Calculated properties

formula; space group; system; theory; nearest-neighbour C–O distance, charge state +6 [Å]; Δr(C) from the lattice site, q = +6 [Å]; nearest-neighbour C–O distance, charge state +4 [Å]; Δr(C) from the lattice site, q = +4 [Å]; nearest-neighbour C–O distance, charge state +3 [Å]; Δr(C) from the lattice site, q = +3 [Å]
ordered Mg₀.₅Zn₀.₅O; Pmc2₁; carbon replacing oxygen, an ordered alloy, on the 2a site with 2 Mg + 2 Zn neighbours at a mean 1.98 Å; hybrid DFT (HSE06); 1.28; 2.09; 1.28; 2.07; 1.28; 2.24